Calculated properties

1. PdCuSn [I4/mmm]: r2SCAN+SOC mean atomic volume 16.6 Å³/atom
2. AuSb [Fm-3m], (110) surface, 8.0 Å film: BEEF-vdW (remark: doubtful) electronic DOS in a window of about ±0.2 eV centered on the Fermi energy 0.507 states/eV per atom
3. Co3Ni2O8 [C2/m], (100) surface, 4.4 Å film: DFT (PBEsol) electronic DOS in a window of about ±0.2 eV centered on the Fermi energy 0.704 states/eV per atom, spin polarisation in the vicinity of the Fermi level 44.85 %, largest local magnetic moment (spin contribution) 0.852 μB
4. CaYNi₂As₂ [P3̄m1], La substituting for Ca, on 1 of 4 sublattice sites: r2SCAN+SOC energy of substitution -0.78 eV
5. L21 ScAg₂In, neutral missing Ag atom, supercell of 64 atoms: hybrid DFT (HSE06) (remark: doubtful) electronic DOS in a window of about ±0.4 eV centered on the Fermi energy 0.375 states/eV per atom
6. EuHCl [P4/nmm]: BEEF-vdW calculated maximum bandgap in the neighbourhood of the Fermi energy 0.307 eV, calculated E_gap (HOMO-LUMO) 0.307 eV
7. ordered Ba₀.₂Ca₀.₈Te [C2/m]: DFT (PBEsol) formation enthalpy -1.66 eV per atom
8. ScCoP [Pnma]: DFT (r2SCAN) electronic DOS in a window of about ±0.4 eV centered on the Fermi energy 0.660 states/eV per atom
9. Mo₂Ir₃Co₃ [P6̄m2]: DFT (r2SCAN) electronic DOS in a window of about ±0.4 eV centered on the Fermi energy 0.608 states/eV per atom, spin polarisation in the vicinity of the Fermi level -9.63 %, largest local magnetic moment (spin contribution) 1.477 μB
10. ScBi₂SeS₃Cl [Cm]: PET-OMat-S (machine-learned potential) (remark: doubtful: it relaxed to a cell whose proportions differ from the given one's by over 8%) formation enthalpy -0.97 eV per atom
11. Sr₂NF (strontium nitride fluoride), slab model of the (001) surface, thickness ~13 Å, Br replacing the outermost F atoms: DFT (PBEsol) CBM depth below vacuum 2.72 eV
12. Sr₃CaPd₄P₄ [Pmm2]: DFT (PBEsol) electronic DOS in a window of about ±0.4 eV centered on the Fermi energy 0.455 states/eV per atom, Voigt–Reuss–Hill shear modulus 35.43 GPa, E_Hill 93.19 GPa, highest zone-center phonon frequency of the computed cell 340.0 1/cm, Poisson's ratio νH in the Hill approximation 0.315, polycrystalline longitudinal sound velocity 4.825 km s⁻¹
13. Cd₂HgSSe₂ [Cmc2₁], (010) surface, 7.4 Å thin film: hybrid DFT (HSE06) surface energy σ 0.23 J/m^2
14. Ta2Pd9Zn [P4/mmm]: hybrid DFT (HSE06) (remark: doubtful) electronic DOS in a window of about ±0.4 eV centered on the Fermi energy 0.312 states/eV per atom
15. BaTiH₄ [R3̄m], neutral missing H atom (9-fold site), 42 atoms per supercell, pure elements as reference: r2SCAN+SOC (remark: doubtful: the cells may differ in a second way, such as a distortion that only some of them made, so their differences needn't come from the stated change) ΔEf -0.74 eV
16. LiRuO₃ [R3c], (112̄0) surface, 5.0 Å thin film: MS-PBEl (remark: doubtful: it includes the strain energy of another functional's geometry) surface energy σ 0.98 J/m^2
17. Nb2CSe2 [R-3m]: r2SCAN+rVV10 formation enthalpy -0.94 eV per atom
18. Cd₄HgSSe₄ [Imm2]: DFT (PBEsol) (remark: doubtful: the gap is so narrow that the bands may be inverted) effective mass of electrons 0.03 m_e
19. Ni₂PtF₈ [C2/m], (001) surface, 8.3 Å thin film: hybrid DFT (HSE06) (remark: not the ground state) ionisation energy 9.03 eV
20. Co2AlSi2 [P-3m1], Zn substituting for Al, 1 in 9: r2SCAN+SOC electronic DOS in a window of about ±0.4 eV centered on the Fermi energy 0.353 states/eV per atom
21. Y₃Ni₂CuAl₃ [P6̄2m]: DFT (PBEsol) mean atomic volume 17.9 Å³/atom
22. Re₃CdGe₂ [P6/mmm]: MACE-MPA-0 (machine-learned potential) Voigt–Reuss–Hill shear modulus 55.65 GPa, E_Hill 148.7 GPa, second-order elastic constant C11 252.4 GPa, second-order elastic constant C12 125.7 GPa, second-order elastic constant C13 91.35 GPa, second-order elastic constant C33 242.9 GPa
23. MgScGa [Pnma], (001) surface, 16.6 Å thin film: DFT-LDA workfunction 4.05 eV
24. Ca2MgMoO6 [Fm-3m]: PET-MAD-S 1.6 (machine-learned potential) incompressibility 144 GPa